Computed values

Cu8Ge3 [C2/m], (111) surface / r²SCAN / work function φ 4.6 eV
Hf11N12 (21-1) [#2] / r²SCAN / work function φ 2.1 eV
TiV4W (110) [#12] / r²SCAN / work function φ 3.9 eV
Cu2PdTe6 (10-11) [#162] / r2SCAN+rVV10 / work function φ 4.9 eV
Ti2MoIr (111) [#225] / LDA / work function φ 4.0 eV
ZrTiIr (211) [#74] / r²SCAN / work function φ 4.0 eV